First-principles data

| compound | symmetry | system | method | remark | average volume per atom [A^3/atom] |
|---|---|---|---|---|---|
| Ti2W | C2/m | - | PBEsol | - | 16.1 |
| tetragonal Ti2V2Mn | I4/mmm | - | r2SCAN | - | 14.0 |
| monoclinic BiGaO3 | Cm | at 9 GPa | PBEsol | - | 11.9 |
| cubic Fr2MoCuI6 | Fm-3m | at 0.5 GPa | HSE06 | not the ground state | 37.9 |